Simulation summary

PBEsol gives the (11-20) surface plane of Hg3ZnSe2Te2 (R3m, No. 160) (6.6 Å thick) a conduction band minimum below the vacuum level of 4.25 eV. HSE12s gives the (11-20) surface plane of Rb2KAs (P63/mmc, No. 194) (14.6 Å thick) a conduction band minimum below the vacuum level of 2.35 eV. r²SCAN predicts that the (11-20) surface plane of LaCu2InO4 (P-3m1, No. 164) (5.4 Å thick) has a conduction band minimum below the vacuum level of 3.39 eV. HSE06 predicts that an ultrathin sheet of ZrSn2PtSe8 (C2, No. 5) (1 ML) has a conduction band minimum below the vacuum level of 4.91 eV.